* W3RhB3 (space group Cmcm): r2SCAN meta-GGA ε″ (interband, 0.5 eV) 80, ε″ (interband, 0.75 eV) 54, ε″ (interband, 1 eV) 49, ε″ (interband, 1.25 eV) 42, ε″ (interband, 1.5 eV) 35, ε″ (interband, 2 eV) 29